When GaBi3Se2Te4 [Imm2, no. 44] is calculated with PET-MAD-S 1.6 (machine-learned potential), the formation energy is -0.11 eV per atom.
When magnesium monosulfide (MgS) [P4_2/mnm, no. 136] is calculated with rVV10 (remark: doubtful: it includes the strain energy of another functional's geometry), the formation energy is -1.58 eV per atom. When MgS (Fm-3m) is measured, the formation enthalpy is -351.6 kJ/mol (298 K).